Simulation summary

GaAl3PAs3 (Cm), +1.6% uniaxial strain along [010], other dimensions held by DFT (PBE) -> average distance from each atom to its closest neighbor 2.444 angstrom, shortest center-to-vertex distance in the P coordination polyhedron 2.399 angstrom, longest center-to-vertex distance in the P coordination polyhedron 2.437 angstrom
IrPtSi2 (Pmc21), +5.4% shear strain between [010] and [100] by DFT (PBEsol) -> average distance from each atom to its closest neighbor 2.389 angstrom, shortest center-to-vertex distance in the Si coordination polyhedron 2.374 angstrom, longest center-to-vertex distance in the Si coordination polyhedron 2.912 angstrom
Cd1 S1 Se4 Zn4 (R3m, #160), ε = +1.5% along [0001], all other strain components zero by DFT (PBE) -> average distance from each atom to its closest neighbor 2.482 angstrom, shortest center-to-vertex distance in the S coordination polyhedron 2.376 angstrom, longest center-to-vertex distance in the S coordination polyhedron 2.456 angstrom
S4 Ta1 W1, 2D sheet, uniaxial strain of +2.25% in the sheet plane, transverse to the shortest primitive vector, no Poisson relaxation by DFT (PBEsol) -> average distance from each atom to its closest neighbor 2.423 angstrom, separation of the outermost nuclei along the surface normal 3.103 angstrom, shortest center-to-vertex distance in the W coordination polyhedron 2.416 angstrom, longest center-to-vertex distance in the W coordination polyhedron 2.425 angstrom
zinc-blende AlAs, biaxially strained by -4.5% in the (001) plane, cell otherwise fixed by DFT (PBE) -> average distance from each atom to its closest neighbor 2.408 angstrom, shortest center-to-vertex distance in the As coordination polyhedron 2.408 angstrom, longest center-to-vertex distance in the As coordination polyhedron 2.408 angstrom
V3TaNb2C6 (P-6), +2.4% shear strain between [11-20] and [1-100] by DFT (PBEsol) -> average distance from each atom to its closest neighbor 2.037 angstrom, shortest center-to-vertex distance in the Ta coordination polyhedron 2.223 angstrom, longest center-to-vertex distance in the Ta coordination polyhedron 2.227 angstrom
B1 In1 Sb2 (P-4m2, #115), biaxially strained by +2% in the (001) plane, cell otherwise fixed by DFT (PBE) -> average distance from each atom to its closest neighbor 2.533 angstrom, shortest center-to-vertex distance in the Sb coordination polyhedron 2.437 angstrom, longest center-to-vertex distance in the Sb coordination polyhedron 2.437 angstrom
Ga1 Mn3 N1 (P4/mmm, #123), same cell size and shape as Mn<sub>3</sub>NiN by DFT (PBEsol) -> average distance from each atom to its closest neighbor 2.022 angstrom, mean bond length between the Ga site and its 12 nearest neighbours 2.644 angstrom
F3 Fe1 K1 (P4/mmm, #123), applied [001]–[110] shear of +1.5% by DFT (PBEsol) -> average distance from each atom to its closest neighbor 2.211 angstrom, shortest center-to-vertex distance in the K coordination polyhedron 2.879 angstrom, longest center-to-vertex distance in the K coordination polyhedron 2.918 angstrom
In5 P4 Sb1 (R3m, #160), biaxially strained by -3% in the (0001) plane, cell otherwise fixed by DFT (PBEsol) -> average distance from each atom to its closest neighbor 2.529 angstrom, shortest center-to-vertex distance in the P coordination polyhedron 2.492 angstrom, longest center-to-vertex distance in the P coordination polyhedron 2.520 angstrom
C2 Nb1 Ta1 (P-6, #174), biaxially strained by +3% in the (0001) plane, cell otherwise fixed by DFT-LDA -> average distance from each atom to its closest neighbor 2.170 angstrom, shortest center-to-vertex distance in the Nb coordination polyhedron 2.210 angstrom, longest center-to-vertex distance in the Nb coordination polyhedron 2.241 angstrom
S2 Zr1, 2D sheet, biaxial in-plane strain ε = -0.75% by r2SCAN meta-GGA -> average distance from each atom to its closest neighbor 2.564 angstrom, separation of the outermost nuclei along the surface normal 2.898 angstrom, shortest center-to-vertex distance in the Zr coordination polyhedron 2.564 angstrom, longest center-to-vertex distance in the Zr coordination polyhedron 2.564 angstrom
B5 N8 Sb3 (P3m1, #156), same cell size and shape as Al<sub>3</sub>B<sub>5</sub>N<sub>8</sub> by PBE+D3(BJ) -> average distance from each atom to its closest neighbor 1.727 angstrom, mean first-shell distance ⟨R⟩ for the Sb site 2.123 angstrom
gamma-WO<sub>3</sub>, ε = -2.4% along [100], all other strain components zero by DFT (PBE) -> average distance from each atom to its closest neighbor 1.811 angstrom, shortest center-to-vertex distance in the O coordination polyhedron 1.778 angstrom, longest center-to-vertex distance in the O coordination polyhedron 2.012 angstrom
Ga1 Na1 Se1 Te1, 2D sheet, same cell size and shape as InGaSeTe by DFT (PBEsol) -> average distance from each atom to its closest neighbor 2.735 angstrom, separation of the outermost nuclei along the surface normal 5.958 angstrom, mean bond length between the Na site and its 4 nearest neighbours 2.876 angstrom
As3 B2 Sb1 (P-6m2, #187), (0001)-plane biaxial strain: +1% by PBE+D3(BJ) (remark: doubtful: the k-mesh, or the interpolation on it, may be too coarse) -> average distance from each atom to its closest neighbor 2.213 angstrom, shortest center-to-vertex distance in the Sb coordination polyhedron 2.625 angstrom, longest center-to-vertex distance in the Sb coordination polyhedron 2.625 angstrom
Bi1 Sc1 Se1 Te2, 2D sheet by DFT (PBEsol) -> average distance from each atom to its closest neighbor 2.868 angstrom, separation of the outermost nuclei along the surface normal 7.042 angstrom, length of lattice vector a 4.085 angstrom, b-axis length 7.192 angstrom, mean bond length between the Sc site and its 6 nearest neighbours 2.863 angstrom
Sc2O3 (R-3c), on the lattice of In2O3 by DFT (PBEsol) -> average distance from each atom to its closest neighbor 2.140 angstrom, mean bond length between the Sc site and its 6 nearest neighbours 2.193 angstrom
N3 Ta1 W2 (P-6m2, #187), ε = +2% along [0001], all other strain components zero by DFT (PBEsol) -> average distance from each atom to its closest neighbor 2.200 angstrom, shortest center-to-vertex distance in the N coordination polyhedron 2.173 angstrom, longest center-to-vertex distance in the N coordination polyhedron 2.253 angstrom
GeSiO4 (I-4), +2% uniaxial strain along [001], other dimensions held by DFT (PBEsol) -> average distance from each atom to its closest neighbor 1.650 angstrom, shortest center-to-vertex distance in the Si coordination polyhedron 1.632 angstrom, longest center-to-vertex distance in the Si coordination polyhedron 1.632 angstrom
In2 Se1 Te1 (P-6m2, #187), biaxially strained by +4.5% in the (0001) plane, cell otherwise fixed by r²SCAN+D3(BJ) -> average distance from each atom to its closest neighbor 2.785 angstrom, shortest center-to-vertex distance in the Te coordination polyhedron 2.860 angstrom, longest center-to-vertex distance in the Te coordination polyhedron 2.861 angstrom
Mo3 Nb1 S8 (Pmm2, #25), ε = +4.5% along [001], all other strain components zero by r²SCAN+D3(BJ) -> average distance from each atom to its closest neighbor 2.421 angstrom, shortest center-to-vertex distance in the Nb coordination polyhedron 2.441 angstrom, longest center-to-vertex distance in the Nb coordination polyhedron 2.491 angstrom
C1 Nb1 (P-6m2, #187), same cell size and shape as NbN by DFT (PBEsol) -> average distance from each atom to its closest neighbor 2.215 angstrom, mean bond length between the C site and its 6 nearest neighbours 2.215 angstrom
NaLaPI (P4/mmm), on the lattice of NaLaAsI by DFT (PBE) -> average distance from each atom to its closest neighbor 3.083 angstrom, mean bond length between the P site and its 6 nearest neighbours 3.165 angstrom
C1 Si1 (P-6m2, #187), ε = +2% along [1-100], all other strain components zero by r²SCAN+rVV10 -> average distance from each atom to its closest neighbor 1.792 angstrom, shortest center-to-vertex distance in the C coordination polyhedron 1.792 angstrom, longest center-to-vertex distance in the C coordination polyhedron 1.803 angstrom
TaTiRu2Rh2Co2 (Pmmm), +2.4% biaxial strain in the (001) plane, other dimensions held by DFT (PBEsol) -> average distance from each atom to its closest neighbor 2.662 angstrom, shortest center-to-vertex distance in the Ta coordination polyhedron 2.686 angstrom, longest center-to-vertex distance in the Ta coordination polyhedron 2.711 angstrom
TaNbW2Se8 (Pmm2), -3.6% biaxial strain in the (010) plane, other dimensions held by r²SCAN+D3(BJ) -> average distance from each atom to its closest neighbor 2.533 angstrom, shortest center-to-vertex distance in the Ta coordination polyhedron 2.540 angstrom, longest center-to-vertex distance in the Ta coordination polyhedron 2.552 angstrom
Al1 In1 O3 (C2/m, #12), same cell size and shape as InGaO<sub>3</sub> by DFT (PBE) -> average distance from each atom to its closest neighbor 1.975 angstrom, mean bond length between the Al site and its 6 nearest neighbours 2.033 angstrom
Ag3 Mo2 Ru3 (Amm2, #38), applied [001]–[010] shear of +1.8% by DFT (PBEsol) -> average distance from each atom to its closest neighbor 2.619 angstrom, shortest center-to-vertex distance in the Ru coordination polyhedron 2.494 angstrom, longest center-to-vertex distance in the Ru coordination polyhedron 3.153 angstrom
As1 Li1 O6 Zr2 (P4/mmm, #123), same cell size and shape as LiSbZr<sub>2</sub>O<sub>6</sub> by DFT (PBE) -> average distance from each atom to its closest neighbor 2.217 angstrom, mean bond length between the As site and its 12 nearest neighbours 2.770 angstrom
Ba1 O6 Pb1 Ti2 (Pmm2, #25), same cell size and shape as BaPbZr<sub>2</sub>O<sub>6</sub> by DFT (PBEsol) -> average distance from each atom to its closest neighbor 2.066 angstrom, mean bond length between the Ti site and its 6 nearest neighbours 2.101 angstrom
Ge2 N3 Na1 (Cmc2<sub>1</sub>, #36), ε = -2.25% along [010], all other strain components zero by DFT (PBE) -> average distance from each atom to its closest neighbor 1.917 angstrom, shortest center-to-vertex distance in the Ge coordination polyhedron 1.808 angstrom, longest center-to-vertex distance in the Ge coordination polyhedron 1.888 angstrom